DFT results

Calculations on Ca₂Ge₂In₃ (#65) with r2SCAN meta-GGA yield an elastic constant (C11) of 81.4 GPa, an elastic constant (C12) of 27.7 GPa, an elastic constant (C13) of 28.3 GPa, an elastic constant (C22) of 94.0 GPa, an elastic constant (C23) of 18.4 GPa and an elastic constant (C33) of 74.4 GPa.
Calculations on C₁₀H₁₂N₈S₂Zn (#15) with r²SCAN+rVV10 shifted to the HSE06 gap yield a refractive index at long wavelengths of 1.71, an electronic permittivity of 2.93, a refractive index at 589 nm of 1.74, a birefringence at long wavelengths of 0.277, a birefringence at 589 nm of 0.303 and a Abbe number of 32.
With r2SCAN meta-GGA, we obtain for Cs₂O₆OsTl₃ (#12) a states at the Fermi level per eV per atom of its element (Tl 6s) of 0.024, a states at the Fermi level per eV per atom of its element (Tl 6p) of 0.11, a states at the Fermi level per eV per atom of its element (Os 5d) of 1.12 and a states at the Fermi level per eV per atom of its element (O 2p) of 0.20.
With r2SCAN meta-GGA, we obtain for Nb2Co3Ir3 (Pm) a shear modulus of 128 GPa, a Young's modulus of 326 GPa, a Poisson ratio of 0.28, a density of 14.2 g/cm³, a hydrostatic bulk modulus of 247 GPa and a universal anisotropy index of 0.12.
Calculations on Ba₃Sn₂Zn₂ (#12) with r2SCAN meta-GGA yield a nearest neighbours (Zn–Sn) of 2.81 Å and a nearest neighbours (Ba–Zn) of 3.31 Å.
With r2SCAN meta-GGA, we obtain for MgAgAu (Imm2) an interband ε2 (3 eV) of 5.7 and an interband ε2 (5 eV) of 4.0.
With r²SCAN + spin-orbit coupling, we obtain for Cs4PbU3O12 (Im-3m) a valence spin splitting of 0.00 meV, a valence spin splitting coefficient α of 0.00 eV Å, a conduction spin splitting of 0.00 meV and a conduction spin splitting coefficient α of 0.00 eV Å.
With r2SCAN meta-GGA, we obtain for GaMg₂Zn₁₆ (#160) a volume of 15 Å³ per atom.